{"compound": "Rb2LiCrI6", "system": "(10-10) film, about 14 Å thick (on the ordered crystal's own axes), with Cl for the outermost I", "method": "HSE03", "ionization potential [eV]": 5.63}
{"compound": "HfZrTa2Si2", "system": "(100) film, about 8 Å thick, with Ti for the outermost Ta", "method": "DFT-r2SCAN", "workfunction [eV]": 4.01}
{"compound": "tetragonal zirconium tungsten molybdenum nitride (ZrW₂MoN₂)", "space_group": "P4mm", "system": "N-site B (BN) (next to 1 Mo and 5 W), with 25% boron", "method": "optB86b-vdW", "density of electronic states g(E) within roughly 0.4 eV on either side of the Fermi level [states/eV per atom]": 0.657}
{"compound": "tetragonal Co₂CaSiP", "space_group": "I4mm", "system": "(100) surface plane, slab thickness = 7.6 Å", "method": "r²SCAN+rVV10", "surface formation energy [J/m2]": 1.98}
{"compound": "tetragonal Ti₂TaMn intermetallic", "space_group": "P4/mmm", "system": "(110) surface plane, slab thickness = 16.8 Å", "method": "HISS", "computed bandgap [eV]": 0.00}
{"compound": "tetragonal cesium thallium chloride (Cs₂TlCl₅)", "space_group": "I4mm", "system": "(100) surface plane, slab thickness = 7.7 Å", "method": "DFT-PBEsol", "ionization potential [eV]": 7.23}
{"compound": "tetragonal zirconium platinum silicide (ZrPt₂Si₂)", "space_group": "P4/nmm", "method": "DFT-PBEsol", "density of electronic states g(E) within roughly 0.4 eV on either side of the Fermi level [states/eV per atom]": 0.435}
{"compound": "Cu2CdGeTe4", "space_group": "I-42m", "system": "Re substituting for Cd, 1 in 4", "method": "r²SCAN+D3(BJ)-ATM", "substitution energy [eV]": 3.41}